At the PBE+D3(BJ) level, tetragonal rutile SnO2 (remark: doubtful: it includes the strain energy of another functional's geometry) shows an enthalpy of formation of -1.76 eV atom⁻¹. Experiment gives it a formation enthalpy of -577.6 kJ/mol (298 K). At the DFT-r2SCAN level, AlInPSb (P3m1, trigonal) shows a compression modulus of 61 GPa.